DFT results

Crystal & Symmetry & Functional & Remark & Total magnetic moment per atom [μ_B/atom] \\
\hline
WMoNiP3 & C2/m, monoclinic & r2SCAN & - & 0.00 \\
KZnBi & P-6m2, hexagonal & r2SCAN+rVV10 & - & 0.00 \\
Ca2Pd2Bi & Immm, orthorhombic & r2SCAN+rVV10 & - & 0.00 \\
Si2Te & Cmcm, orthorhombic & optB86b-vdW & - & 0.00 \\
AuInTe2 & I-42m, tetragonal & r2SCAN+rVV10 & - & 0.00 \\
ZnAlON & Pca2_1, orthorhombic & r2SCAN+rVV10 & - & 0.00 \\
SmPtCd & P-62m & r2SCAN & 4f moments left out & 0.00 \\
CaSiTeO6 & P312 & r2SCANh & - & 0.00 \\
LaMg4Al2 & Cmmm, orthorhombic & r2SCAN & - & 0.00 \\
LiWSbO6 & Pna2_1, orthorhombic & r2SCAN & - & 0.00 \\
Sc5Sb4Te & I4/m & r2SCAN+rVV10 & - & 0.00 \\
Ba2VS4 & P21/m & r2SCAN & the magnetic order is undecided & 0.14 \\